At the optB88-vdW//r²SCAN+rVV10 level, an inhibitor layer of (dimethylamino)trimethylsilane (bound by SiMe3(NMe2) + H* → SiC3H9* + C2H7N) on methylated amorphous SiO₂ with 2.8 × 10¹⁴ Si-CH₃/cm² and 1.4 × 10¹⁴ OH/cm² (SiOCH model) (supercell area of 1.45 nm²) (remark: r2SCAN+rVV10 missed its lab check on layers' densities and losses; another form might fill its gaps; one patch of a glass that a learned potential made; the slab may have a lower form) shows a full-layer coverage, until sites run out or further molecules gain over 0.5 eV less than the first of 0.7 molecules per nm². According to r²SCAN+rVV10, an inhibitor layer of (3-aminopropyl)triethoxysilane (bound by APTES + OH* → SiC9H22NO3* + H2O) on amorphous Al₂O₃ with 7.2 OH per 100 Å² of surface (supercell area of 1.11 nm²) (remark: this method missed its lab check on layers' densities and losses; another form of the layer is likelier; one patch of a glass that a learned potential made; some protons have moved; the full layer is unfavourable at 200 °C and 100 Pa; the slab has a lower form) has a full-layer coverage, until sites run out or further molecules gain over 0.8 eV less than the first of 2.7 molecules per nm². At the HSE06-D3(BJ)//r²SCAN+rVV10 level, an inhibitor layer of 2,2,6,6-tetramethyl-3,5-heptanedione (enol) (bound by Hthd + OH* → C11H19O2* + H2O) on amorphous HfO₂ with 6.7 OH per 100 Å² of surface (supercell area of 1.19 nm²) (remark: r2SCAN+rVV10 missed its lab check on layers' densities and losses; one patch of a glass that a learned potential made) shows a full-layer coverage, until sites run out or further molecules gain over 1.1 eV less than the first of 1.7 molecules per nm². At the rev-vdW-DF2//r²SCAN+rVV10 level, an inhibitor layer of (dimethylamino)trimethylsilane (bound by SiMe3(NMe2) + H* → SiC3H9* + C2H7N) on amorphous MoO3 with 4.1 OH per nm² (a model of molybdenum's native oxide) (1.46 nm² cell) (remark: r2SCAN+rVV10 missed its lab check on layers' densities and losses; one patch of a glass that a learned potential made) shows a full-layer coverage, until sites run out or further molecules gain over 0.6 eV less than the first of 2.7 molecules per nm². According to RPBE//r²SCAN+rVV10, an inhibitor layer of imidazole (bound by imidazole → C3H3N2* + ½ H2) on clean (111) surface of copper (supercell area of 1.48 nm²) (remark: r2SCAN+rVV10 missed its lab check on layers' densities and losses) has a full-layer coverage, until sites run out or further molecules gain over 0.5 eV less than the first of 4.7 molecules per nm². At the RPBE//r²SCAN+rVV10 level, an inhibitor layer of 1-hexyne (bound by BuCCH → C6H9* + ½ H2) on bare Ru(0001) (1.57 nm² cell) (remark: r2SCAN+rVV10 missed its lab check on layers' densities and losses) shows a full-layer coverage, until sites run out or further molecules gain over 2.0 eV less than the first of 5.7 molecules per nm². At the optB88-vdW//r²SCAN+rVV10 level, an inhibitor layer of aniline (bound by aniline → C6H6N* + ½ H2) on clean (110) surface of molybdenum (supercell area of 1.54 nm²) (remark: r2SCAN+rVV10 missed its lab check on layers' densities and losses) shows a full-layer coverage, until sites run out or further molecules gain over 2.0 eV less than the first of 2.6 molecules per nm². According to ωB97M-V//r²SCAN+rVV10, an inhibitor layer of trimethoxy(propyl)silane (bound by Si(nPr)(OMe)3 + H* → SiC5H13O2* + CH4O) on amorphous TiO2 with 4.1 OH per nm² (1.46 nm² cell) (remark: r2SCAN+rVV10 missed its lab check on layers' densities and losses; one patch of a glass that a learned potential made; sensitive to the site) has a full-layer coverage, until sites run out or further molecules gain over 0.8 eV less than the first of 2.0 molecules per nm². According to r²SCAN+rVV10, an inhibitor layer of butanethiol (bound by BuSH + NH2* → C4H9S* + NH3) on NH₂- and H-passivated Si(100)-(2×1) with one of each on every dimer and the NH₂ groups lined up on a single side of the row (supercell area of 1.18 nm²) (remark: this method missed its lab check on layers' densities and losses; this layer may not form) has a full-layer coverage, until sites run out or further molecules gain over 0.5 eV less than the first of 3.4 molecules per nm². At the RPBE//r²SCAN+rVV10 level, an inhibitor layer of aniline (bound by aniline → C6H6N* + ½ H2) on bare NiAl(110) slab (supercell area of 0.92 nm²) (remark: r2SCAN+rVV10 missed its lab check on layers' densities and losses) shows a full-layer coverage, until sites run out or further molecules gain over 0.5 eV less than the first of 4.3 molecules per nm². According to ωB97M-V//r²SCAN+rVV10, an inhibitor layer of hexafluoroacetylacetone (enol) (bound by Hhfac + NH2* → C5HO2F6* + NH3) on amorphous Si₃N₄ surface with 4.3 NH₂ nm⁻² and 4.3 NH nm⁻² (supercell area of 1.16 nm²) (remark: r2SCAN+rVV10 missed its lab check on layers' densities and losses; one patch of a glass that a learned potential made; the slab has a lower form) has a full-layer coverage, until sites run out or further molecules gain over 0.5 eV less than the first of 1.7 molecules per nm². At the ωB97M-V//r²SCAN+rVV10 level, an inhibitor layer of aniline (bound by aniline + OH* → C6H6N* + H2O) on amorphous Ta₂O₅ with 4.7 OH per 100 Å² of surface (supercell area of 1.27 nm²) (remark: r2SCAN+rVV10 missed its lab check on layers' densities and losses; one patch of a glass that a learned potential made; the full layer is unfavourable at 200 °C and 100 Pa; the slab has a lower form) shows a full-layer coverage, until sites run out or further molecules gain over 0.5 eV less than the first of 3.9 molecules per nm². According to RPBE//r²SCAN+rVV10, an inhibitor layer of butanethiol (bound by BuSH → C4H9S* + H*) on bare C54 TiSi₂(001) surface (supercell area of 1.57 nm²) (remark: r2SCAN+rVV10 missed its lab check on layers' densities and losses; the slab has a lower form) has a full-layer coverage, until sites run out or further molecules gain over 1.4 eV less than the first of 5.1 molecules per nm². At the r²SCAN+rVV10 level, an inhibitor layer of trimethylamine (bound by NMe3 → C3H8N* + ½ H2) on clean (110) surface of tungsten (supercell area of 1.48 nm²) (remark: this method missed its lab check on layers' densities and losses; its electronic state is in doubt) shows a full-layer coverage, until sites run out or further molecules gain over 1.2 eV less than the first of 3.4 molecules per nm². According to r²SCAN+rVV10, an inhibitor layer of aniline (bound by aniline → aniline*) on clean (111) surface of platinum (supercell area of 1.67 nm²) (remark: this method missed its lab check on layers' densities and losses) has a full-layer coverage, until sites run out or further molecules gain over 1.0 eV less than the first of 1.8 molecules per nm². At the HSE06-D3(BJ)//r²SCAN+rVV10 level, an inhibitor layer of (dimethylamino)trimethylsilane (bound by SiMe3(NMe2) + H* → SiC3H9* + C2H7N) on hydroxylated rutile SnO2(110), with 4.7 terminal OH and 4.7 bridging OH per nm² (supercell area of 1.29 nm²) (remark: r2SCAN+rVV10 missed its lab check on layers' densities and losses; this layer may not form) shows a full-layer coverage, until sites run out or further molecules gain over 0.5 eV less than the first of 2.3 molecules per nm².